Computed values

- bare (0001)-oriented β-Si$_{3}$N$_{4}$ surface, surface Si atom (bonded to 3 N, and to Si of the adsorbate; 0.1 Å below the adsorbate-free surface's top heavy atom) beside the adsorbed product of the step SiCl3* → SiCl2* + Cl* (earlier: Si2Cl6 dissociates at its bond to SiCl3; SiCl3 = trichlorosilyl), coverage 0.67 per nm²: r2SCAN ΔSCF on r2SCAN+rVV10 geometries (remark: its lab check passed, but had no case like this; the surface is metastable, as it has a lower form; the product may have lower forms) Si 2p3/2 core ionization energy (relative to the vacuum level of the surface with no adsorbate, calibrated using one experimental peak) 107.07 eV, Si 2p3/2 relative binding energy (substrate line set to zero) 0.27 eV, Si 2p3/2 initial-state shift vs. the substrate line 0.58 eV, Si 2p3/2 final-state shift vs. the substrate line -0.31 eV
- clean Ir(111) surface, Si atom (bonded to O and 3 C) of intact adsorbed SiMe3(OH), coverage 0.98 per nm²: RPBE ΔSCF on r2SCAN+rVV10 geometries (remark: its lab check passed, but had no case like this) BE(Si 2p3/2) relative to the Fermi edge with single-line experimental calibration 100.92 eV
- pristine MgO(100), Si atom (in Cl3Si; bonded to 3 Cl, and to Mg of the surface) of the adsorbed product of the step Si2Cl6 → SiCl3* + SiCl3* (SiCl3 = trichlorosilyl), coverage 0.71 per nm²: r2SCAN ΔSCF on r2SCAN+rVV10 geometries (remark: its lab check passed, but had no case like this; the product may have lower forms) Si 2p3/2 core ionization energy (relative to the vacuum level of the surface with no adsorbate, calibrated using one experimental peak) 105.69 eV
- TiN(111) slab capped by a complete O plane in place of the next N plane, with one O–H bond per three capping O atoms, Si atom (in Cl5Si2; bonded to 3 Cl and Si) of the adsorbed product of the step O-H* + Si2Cl6 → O-Si(SiCl3)Cl2* + HCl (SiCl3 = trichlorosilyl), coverage 1.08 per nm²: r2SCAN ΔSCF on r2SCAN+rVV10 geometries (remark: its lab check passed, but had no case like this; an idealized termination; the product may have lower forms) BE(Si 2p3/2) relative to the Fermi edge with single-line experimental calibration 103.21 eV
- bare (010)-oriented β-Ga$_{2}$O$_{3}$ surface, Si atom (in F3Si; bonded to 3 F, and to O of the surface) of reacted SiF4 (split into F3Si (on Ga and O) and F (on Ga)), coverage 0.73 per nm²: HSE06 ΔSCF on r2SCAN+rVV10 geometries (remark: its lab check passed, but had no case like this; the surface is metastable, as it has a lower form; other products may be lower) Si 2p3/2 core ionization energy (relative to the vacuum level of the surface with no adsorbate, calibrated using one experimental peak) 110.39 eV
- bare, unpassivated NiSi(010) (space group No. 62, Pnma setting, b shortest), surface Si atom (bonded to 4 Ni and Si, and to F of the adsorbate; 0.1 Å above the adsorbate-free surface's top heavy atom; one of 2 alike) beside reacted SF4 (split into F2S (on Ni) and 2 × F (on Si)), coverage 0.89 per nm²: RPBE ΔSCF on r2SCAN+rVV10 geometries (remark: its lab check passed, but had no case like this; the thin slab distorts; the surface is metastable, as it has a lower form; other products may be lower) BE(Si 2p3/2) relative to the Fermi edge with single-line experimental calibration 100.11 eV, Si 2p3/2 relative binding energy (substrate line set to zero) 0.44 eV
- AlN(10$\bar{1}$0) slab with each top Al terminated by a single OH and each top N by a single H, Si atom (in Cl5Si2; bonded to 2 Cl and Si, and to O of the surface) of the adsorbed product of the step O-H* + Si2Cl6 → O-Si(SiCl3)Cl2* + HCl (SiCl3 = trichlorosilyl), coverage 1.08 per nm²: HSE06 ΔSCF on r2SCAN+rVV10 geometries (remark: its lab check passed, but had no case like this; the surface is metastable, as it has a lower form; the product may have lower forms) Si 2p3/2 core ionization energy (relative to the vacuum level of the surface with no adsorbate, calibrated using one experimental peak) 107.56 eV
- bare (100)-oriented silicon surface with asymmetric dimers in a primitive (2×2) pattern, surface Si atom (bonded to 3 Si, and to N of the adsorbate; 0.3 Å below the adsorbate-free surface's top heavy atom) beside reacted Ta(NtBu)(NEt2)3 (split into C12H29N3Ta (on Si) and C4H10N (on Si)), coverage 0.42 per nm²: r2SCAN ΔSCF on r2SCAN+rVV10 geometries (remark: its lab check passed, but had no case like this; other products may be lower) Si 2p3/2 core ionization energy (relative to the vacuum level of the surface with no adsorbate, calibrated using one experimental peak) 105.00 eV, Si 2p3/2 relative binding energy (substrate line set to zero) 0.75 eV, Si 2p3/2 initial-state shift vs. the substrate line 0.60 eV, Si 2p3/2 final-state shift vs. the substrate line 0.15 eV
- amorphous SiO$_{2}$ surface at a coverage of 4.1 F atoms per nm², surface Si atom (bonded to F and 3 O, and to N of the adsorbate; 0.9 Å below the adsorbate-free surface's top heavy atom) beside intact adsorbed NMe3, coverage 0.69 per nm²: PBEsol ΔSCF on r2SCAN+rVV10 geometries (remark: its lab check passed, but had no case like this; one small patch, and a learned potential made the glass; the surface is metastable, as it has a lower form) Si 2p3/2 core ionization energy (relative to the vacuum level of the surface with no adsorbate, calibrated using one experimental peak) 109.33 eV, Si 2p3/2 relative binding energy (substrate line set to zero) 0.08 eV
- clean Mo(110) surface, Si atom (in C4H11NSi; bonded to 2 H and N, and to 3 Mo of the surface) of reacted SiH3(NEt2) (split into C4H11NSi (on Mo) and 2 × H (on Mo)), coverage 0.89 per nm²: r2SCAN ΔSCF on r2SCAN+rVV10 geometries (remark: its lab check passed, but had no case like this; other products may be lower) BE(Si 2p3/2) relative to the Fermi edge with single-line experimental calibration 100.09 eV
- Ge(100)-(2×1):H with H–Ge–Ge–H dimers, Si atom (in C4H13N2Si; bonded to H and 2 N, and to Ge of the surface) of the adsorbed product of the step Ge-H* + SiH(NMe2)3 → Ge-SiH(NMe2)2* + HNMe2, coverage 0.78 per nm²: HSE06 ΔSCF on r2SCAN+rVV10 geometries (remark: its lab check passed, but had no case like this; the product may have lower forms) Si 2p3/2 core ionization energy (relative to the vacuum level of the surface with no adsorbate, calibrated using one experimental peak) 105.01 eV
- H/4H-SiC(0001) (1 ML, atop Si), surface Si atom (bonded to 3 C, and to F of the adsorbate; level with the adsorbate-free surface's top heavy atom; one of 2 alike) beside reacted ClF3 (split into ClF (with no bond to the surface) and 2 × F (on Si)), coverage 1.02 per nm²: r2SCAN ΔSCF on r2SCAN+rVV10 geometries (remark: other products may be lower) Si 2p3/2 core ionization energy (relative to the vacuum level of the surface with no adsorbate, calibrated using one experimental peak) 106.28 eV, Si 2p3/2 relative binding energy (substrate line set to zero) 0.65 eV, Si 2p3/2 initial-state shift vs. the substrate line 0.23 eV, Si 2p3/2 final-state shift vs. the substrate line 0.42 eV
- bare C54-TiSi2(001), surface Si atom (bonded to 2 Si and 4 Ti, and to W of the adsorbate; 0.1 Å above the adsorbate-free surface's top heavy atom; one of 2 alike) beside reacted WCl6 (split into Cl3W (on Si and Ti) and 3 × Cl (on Ti)), coverage 0.64 per nm²: PBEsol ΔSCF on r2SCAN+rVV10 geometries (remark: its lab check passed, but had no case like this; the thin slab distorts; the surface is metastable, as it has a lower form; other products may be lower) BE(Si 2p3/2) relative to the Fermi edge with single-line experimental calibration 99.07 eV, Si 2p3/2 relative binding energy (substrate line set to zero) -0.08 eV
- pristine InP(110), Si atom (bonded to 3 C and Cl) of intact adsorbed SiMe3Cl, coverage 0.68 per nm²: HSE06 ΔSCF on r2SCAN+rVV10 geometries (remark: its lab check passed, but had no case like this) Si 2p3/2 core ionization energy (relative to the vacuum level of the surface with no adsorbate, calibrated using one experimental peak) 106.66 eV
- clean Cu(111) surface, Si atom (bonded to 2 H and 2 C, and to 2 Cu of the surface) of intact adsorbed SiH2Me2, coverage 1.14 per nm²: r2SCAN ΔSCF on r2SCAN+rVV10 geometries (remark: its lab check passed, but had no case like this) BE(Si 2p3/2) relative to the Fermi edge with single-line experimental calibration 100.24 eV
- ZrO$_{2}$($\bar{1}$11) (monoclinic, clean surface), Si atom (bonded to 2 H and 2 N, and to O of the surface) of intact adsorbed SiH2(NEt2)2, coverage 0.75 per nm²: r2SCAN ΔSCF on r2SCAN+rVV10 geometries (remark: its lab check passed, but had no case like this) Si 2p3/2 core ionization energy (relative to the vacuum level of the surface with no adsorbate, calibrated using one experimental peak) 106.03 eV
- HfO$_{2}$(001) (monoclinic, clean surface), Si atom (bonded to 3 H and N; one of 2 alike) of intact adsorbed trisilylamine, coverage 0.95 per nm²: r2SCAN ΔSCF on r2SCAN+rVV10 geometries (remark: its lab check passed, but had no case like this; the surface is metastable, as it has a lower form; at best metastable, as a reacted form is lower; a bond of the surface opens) Si 2p3/2 core ionization energy (relative to the vacuum level of the surface with no adsorbate, calibrated using one experimental peak) 106.60 eV
- bare diamond(100), with symmetric dimers (2×1), Si atom (in SiH3; bonded to 3 H, and to C of the surface) of reacted SiH4 (split into SiH3 (on C) and H (on C)), coverage 0.99 per nm²: r2SCAN ΔSCF on r2SCAN+rVV10 geometries (remark: its lab check passed, but had no case like this; other products may be lower) Si 2p3/2 core ionization energy (relative to the vacuum level of the surface with no adsorbate, calibrated using one experimental peak) 105.93 eV
- ZnO(0001) (wurtzite, hydroxylated, 5.6 bridging OH/nm²), Si atom (in H8NSi3; bonded to 2 H and N, and to O of the surface; Si-N 1.80 Å, Si-surface O 1.60 Å) of reacted trisilylamine (split into H8NSi3 (on O and Zn) and H (on Zn)), coverage 0.92 per nm²: PBEsol ΔSCF on r2SCAN+rVV10 geometries (remark: its lab check passed, but had no case like this; the slab has an unscreened polarization field; the slab's own field lowers the top's lines by roughly 0.2 eV against the substrate's; other products may be lower) Si 2p3/2 core ionization energy (relative to the vacuum level of the surface with no adsorbate, calibrated using one experimental peak) 104.40 eV
- adsorbate-free hexagonal La$_{2}$O$_{3}$(0001), Si atom (in ClH2Si; bonded to 2 H and Cl, and to O of the surface) of reacted SiH2Cl2 (split into ClH2Si (on La and O) and Cl (on La)), coverage 0.83 per nm²: PBEsol ΔSCF on r2SCAN+rVV10 geometries (remark: its lab check passed, but had no case like this; other products may be lower; a little less sure, as it converged slowly) Si 2p3/2 core ionization energy (relative to the vacuum level of the surface with no adsorbate, calibrated using one experimental peak) 106.31 eV
- Si$_{0.5}$Ge$_{0.5}$(100) with Si–OH and Ge–H on every dimer, alternating sides along the dimer row, surface Si atom (bonded to O, Si and Ge, and to O of the adsorbate; 1.3 Å below the adsorbate-free surface's top heavy atom) beside reacted N2O (split into N2 (with no bond to the surface) and O (on Si)), coverage 0.82 per nm²: PBEsol ΔSCF on r2SCAN+rVV10 geometries (remark: one random arrangement of the alloy; other products may be lower) Si 2p3/2 core ionization energy (relative to the vacuum level of the surface with no adsorbate, calibrated using one experimental peak) 105.23 eV, Si 2p3/2 relative binding energy (substrate line set to zero) 1.46 eV
- surface-hydroxylated (0001) α-Al$_{2}$O$_{3}$ (areal density of bridging OH = 15.3 nm⁻²), Si atom (in Cl2Si; bonded to 2 Cl, and to 3 O of the surface) of the adsorbed product of the step O-H* + O-SiCl3* → (O)2SiCl2* + HCl (earlier: SiCl4 binds at O-H and loses Cl as HCl), coverage 0.73 per nm²: HSE06 ΔSCF on r2SCAN+rVV10 geometries (remark: its lab check passed, but had no case like this; the product may have lower forms) Si 2p3/2 core ionization energy (relative to the vacuum level of the surface with no adsorbate, calibrated using one experimental peak) 107.02 eV
- (0001) face of ruthenium with 25% of its hcp hollows filled by oxygen in a 2×2 superstructure, Si atom (bonded to 2 H and 2 N) of intact adsorbed SiH2(NHtBu)2, coverage 0.57 per nm²: r2SCAN ΔSCF on r2SCAN+rVV10 geometries (remark: its lab check passed, but had no case like this; at best metastable, as a reacted form is lower) BE(Si 2p3/2) relative to the Fermi edge with single-line experimental calibration 100.76 eV
- non-crystalline Ta$_{2}$O$_{5}$ carrying 4.7 OH per nm² of surface, Si atom (in C3H9Si; bonded to 3 C, and to O of the surface) of reacted SiMe3Cl (split into C3H9Si (on O) and Cl (with no bond to the surface)), coverage 0.79 per nm²: r2SCAN ΔSCF on r2SCAN+rVV10 geometries (remark: its lab check passed, but had no case like this; one small patch, and a learned potential made the glass; the surface is metastable, as it has a lower form; other products may be lower) Si 2p3/2 core ionization energy (relative to the vacuum level of the surface with no adsorbate, calibrated using one experimental peak) 104.99 eV